V2Cs6Br5F7 (Amm2, No. 38)
functional: r2SCAN+U
calculated minimum direct energy gap: 2.00 eV

V2Be2BaO8 (P-3, No. 147)
functional: HSE06 hybrid DFT
calculated minimum direct energy gap: 5.20 eV

NbAg2KS4 (I-42m, No. 121)
functional: HSE06 hybrid DFT
calculated minimum direct energy gap: 1.10 eV

Pt4Zr3Sb4 (I-42m, No. 121)
functional: r2SCAN+rVV10
calculated minimum direct energy gap: 1.61 eV

Cu3Ca2Li2As3 (P6_3/mmc, No. 194)
functional: HSE06 hybrid DFT
calculated minimum direct energy gap: 1.35 eV

HgCl (I4/mmm, No. 139)
functional: HSE06 hybrid DFT
calculated minimum direct energy gap: 4.00 eV

Be2BaN2 (I4/mcm, No. 140)
functional: HSE06 hybrid DFT
calculated minimum direct energy gap: 2.38 eV

SrGe2S5 (Cm, No. 8)
functional: HSE06 hybrid DFT
calculated minimum direct energy gap: 3.56 eV

PtK2Te (Cmcm, No. 63)
functional: HSE06 hybrid DFT
calculated minimum direct energy gap: 0.74 eV

SnZrCl6 (P-31c, No. 163)
functional: HSE06 hybrid DFT
calculated minimum direct energy gap: 3.70 eV

ordered Rb0.4Na0.6N3 (P-1, No. 2)
functional: r2SCAN meta-GGA
calculated minimum direct energy gap: 4.57 eV

VNiCsF6 (Imma, No. 74)
functional: r2SCAN+U
calculated minimum direct energy gap: 1.68 eV

PbCsI3 (P-1, No. 2)
functional: r2SCAN+rVV10
calculated minimum direct energy gap: 3.34 eV

Ag2CO3 (P1)
functional: HSE06 hybrid DFT
calculated minimum direct energy gap: 1.94 eV

Bi2MgCaCs2 (Ibam, No. 72)
functional: HSE06 hybrid DFT
calculated minimum direct energy gap: 1.51 eV

Ba4Lu2Ti2O11 (R32)
functional: HSE06 hybrid DFT
calculated minimum direct energy gap: 5.74 eV
density: 6.28 g/cm^3